Calculated properties

We ran rev-vdW-DF2 on CHC adsorbed on Rh(111) precovered with 13.9 O per nm² (1.01 nm² cell) and found that its d_min(C–Rh), adsorbate C to surface Rh is 2.11 angstrom, its C-C bond length of the adsorbed species is 1.24 angstrom and its r(C–H) within the adsorbate is 1.07 angstrom.

We ran r2SCAN on interstitial Zn in tetragonal PbTiO3 in P4mm and found that its shortest Zn–O separation, defect charge +2 is 1.97 angstrom and its shortest Zn–O separation, defect charge +1 is 1.97 angstrom.

When the reaction Mo(CO)6 → Mo(CO)5* + CO on Si(100)-(2×1) with two Cl per dimer, one on each dimer atom (A = 1.18 nm², P = 10 Pa) is calculated with transition-state theory on optB88-vdW//r²SCAN+rVV10 (remark: r2SCAN+rVV10 missed its lab check on sticking probabilities), the base-10 logarithm of the per-site net rate in s⁻¹ at 150 °C, assuming no competing reactions is -12.2, the base-10 logarithm of the per-site net rate in s⁻¹ at 250 °C, assuming no competing reactions is -9.7, the base-10 logarithm of the per-site net rate in s⁻¹ at 350 °C, assuming no competing reactions is -7.9 and the base-10 logarithm of the per-site net rate in s⁻¹ at 450 °C, assuming no competing reactions is -6.6.

We ran r2SCAN on an O atom (bonded to 1 In and 3 Zn; 3.95 Å from the defect) at interstitial H (charge +1; as a hydroxyl; nearest metals Zn at 2.4 Å, Zn at 2.5 Å, Zn at 2.5 Å, Zn at 2.5 Å and In at 2.6 Å) in amorphous In-Zn oxide (In:Zn = 1:3) (remark: such values missed their lab check; a learned potential made the glass) and found that its ¹⁷O quadrupolar coupling constant C_Q is 1.74 MHz and its EFG asymmetry parameter η is 0.70.

When the H_i–H_i center in monoclinic HfO2 in P21/c, no. 14 (charge -1, spin 1/2, about Ci symmetry, nucleus: O with 4 Hf at 2.13 to 2.28 Å, 2.73 Å from the atom with the most spin, mean of 2 alike) is calculated with HSE06 (remark: this charge is never the stable one), the smallest-magnitude principal value of the ¹⁷O hyperfine tensor is -1.44 MHz, the intermediate-magnitude principal value of the ¹⁷O hyperfine tensor is -1.67 MHz, the oxygen-17 hyperfine interaction tensor eigenvalue farthest from zero is -9.48 MHz and the core-polarization contribution to the ¹⁷O isotropic hyperfine coupling constant is 1.73 MHz.

When the dissociative (e,2e) reaction of gas-phase MoHCl2 leading to neutral MoHCl and the Cl⁺ ion is calculated with PBE0-D3(BJ)//ωB97X-D3(BJ) (remark: not checked against measurements), the thermochemical reaction threshold ΔE(0 K) is 16.89 eV.

We ran rev-vdW-DF2 on an adsorbed copper cluster of 3 atoms on clean α-Al2O3(0001) (no reaction with the surface) (remark: the same calculation in r2SCAN+rVV10 missed its lab check; the flat form isn't level) and found that its energy of the heaped or upright form less the flat-lying form is 0.24 eV.

When the gas-phase reaction [Cd(NH2)2]2 → 2 Cd(NH2)2 is calculated with a collision-limit estimate on PBE0-D3(BJ) (remark: not checked against measurements), the log10 of the upper-bound first-order rate constant (s⁻¹) in the high-pressure limit at 200 °C is 5.7, the log10 of the upper-bound first-order rate constant (s⁻¹) in the high-pressure limit at 300 °C is 8.0 and the log10 of the upper-bound first-order rate constant (s⁻¹) in the high-pressure limit at 400 °C is 9.6.